* NaLi2P (Fm-3m): MS2 electron effective mass 0.32 electron masses
* Al₂Sn₃SiO₁₁ (#1): optB88-vdW electron effective mass 0.41 electron masses
* ordered InP₀.₇₅As₀.₂₅ (#156): r²SCAN electron effective mass 0.06 electron masses
* Rb₂K₂BeP₂ (#166): SCAN electron effective mass 0.32 electron masses
* ordered Sc₀.₂₅In₀.₂₅Al₀.₅N (#12): GGA-PBEsol electron effective mass 0.57 electron masses
* ordered Ga₀.₈₇₅Al₀.₁₂₅S (#156): r²SCAN+D3(BJ) electron effective mass 0.67 electron masses
* La₂AgP₂O (#12): r²SCAN electron effective mass 0.34 electron masses
* Pb₄Mg₃Se₂Te₅ (#160): AK13 electron effective mass 0.99 electron masses
* ordered Mg₂Si₀.₅Ge₀.₅O₄ (#216): r²SCAN electron effective mass 0.38 electron masses
* BeZnS₂ (#31): GGA-PBEsol electron effective mass 0.39 electron masses
* Hf₄N₄AtBr₃ (#42): optB88-vdW electron effective mass 0.48 electron masses
* CdZn2Se2Te (P3m1): HSE electron effective mass 0.11 electron masses